DFT results

compound  symmetry  system  method  remark  result
Nb2CrPt9  P4/mmm, tetragonal  V_Pt^{0} (site 2 of 4), 24-atom simulation cell  optPBE-vdW  -  DOS within ~0.4 eV of E_F 0.664 states/eV per atom; electron spin polarization in an energy window around E_F 34.17 %; net spin magnetisation per cell 8.172 μB; maximum atom-resolved spin moment 3.352 μB
AsP3  Cm, monoclinic  atomically thin sheet, 2-layer stack  r2SCAN+D3(BJ)  -  average nearest-neighbor distance 2.273 Å; height difference Δz between the highest and lowest atoms 5.984 Å; average layer-to-layer distance 4.649 Å
Ag2BrCl3  Pm, monoclinic  -  r2SCAN+D4  -  average volume per atom 25.0 Å³/atom
ScPd2In7  I4/mmm  -  HSE06  -  DOS within ~0.2 eV of E_F 0.267 states/eV per atom
Ta3W2Mo3 (010)  Immm, orthorhombic  11.2-Å-thick slab  r2SCAN  -  surface energy γ 3.10 J m-2
Ba2PdPH (010)  P21/m, monoclinic  6.6-Å-thick slab  r2SCAN  -  surface energy γ 0.57 J m-2
Sr2Zn4AlSn3  P-4m2  La substituting for Sr, 1 in 8  HSE06  -  ΔE_sub -0.55 eV
CeRu4Sn6 (001)  I-42m, tetragonal  14.6-Å-thick slab  N12  -  work function 4.33 eV
Rh2Sn3Pb  Fmm2, orthorhombic  -  rev-vdW-DF2  doubtful: it includes the strain energy of another functional's geometry  ΔE_mix vs. I4/mcm RhSn2 and I4/mcm RhPb2 8.554 meV per atom
G-phase MnAl12  -  Ta_Mn, 1 out of 4  WC  -  DOS within ~0.4 eV of E_F 0.339 states/eV per atom
OsO2Cl2  I4/mmm  -  LDA  -  calculated energy band gap 0.00 eV
Cu2Cr3AsS8  R-3m, rhombohedral  V_Cr^{0}, 28-atom simulation cell  HISS  -  net spin magnetisation per cell 10.92 μB; maximum atom-resolved spin moment 2.871 μB
RuRh7Pt4  P-3m1, trigonal  Al_Pt (site 1 of 2), Al doping level: 25%  HSE12s+SOC  -  DOS within ~0.4 eV of E_F 0.814 states/eV per atom
PdPtGe  P63mc, hexagonal  -  r2SCAN+SOC  -  calculated energy band gap 0.00 eV
Lu4Ru7Ge6  Im-3m, cubic  Ru_Lu^{0}, 34-atom simulation cell  optB88-vdW  -  DOS within ~0.4 eV of E_F 0.753 states/eV per atom
Zr3Zn3N  Fd-3m, cubic  Ta_Zr, 1 out of 12  PBEsol  -  DOS within ~0.4 eV of E_F 0.640 states/eV per atom